Simulation summary

Calculations on In3CrO6 [R-3] with r2SCAN yield a bulk modulus B$_{0}$ of 179 GPa.
With PBEsol, we obtain for Ti$_{3}$Ta$_{2}$C$_{4}$ [C2/m] a bulk modulus B$_{0}$ of 239 GPa.